DFT results

surface reaction Si2H6(ads) + F(ads) → SiH3SiH2(ads) + HF(ads) on Mo(110) bearing 10.7 preadsorbed F per nm², 1.12 nm² cell by r²SCAN+rVV10//rev-vdW-DF2 (remark: the same calculation in rev-vdW-DF2 missed its lab check on clean surfaces' barriers; the layer rearranges into a higher form than its reference, and a lower one may exist; an adsorbed state may be short-lived; it may split as it lands; the layer has a lower arrangement that the search missed; a lower minimum lies just before the saddle) => activation energy Ea (reference: reactants adsorbed separately) 0.92 eV
reaction Ru(C6H6)(tmm)* + O* → Ru(tmm)* + cyclo[CH(O)CHCHCHCHCH]* on Ru(0001), tmm: trimethylenemethane by rev-vdW-DF2 (remark: this method missed its lab check; only an estimate, as no saddle converged) => activation energy Ea (reference: reactants adsorbed separately) 1.44 eV